Simulation summary

r2SCAN+rVV10 gives BaCuPuSe3 (Cmcm) a barycentre of the filled part of the Pu 5f band referenced to the valence band edge Ev of -0.91 eV, a 4p orbital population per Se atom (occupied states) of 4.8 and a barycentre of the filled part of the Se 4p band referenced to the valence band edge Ev of -3.26 eV.